First-principles data

Compound & Space group & Functional & Remark & Energy relative to the Ima2 phase [meV atom⁻¹] \\
\hline
silicon(IV) oxide (SiO2) & P6222, No. 180 & r2SCAN meta-GGA & doubtful: it includes the strain energy of another functional's geometry & -7.66 \\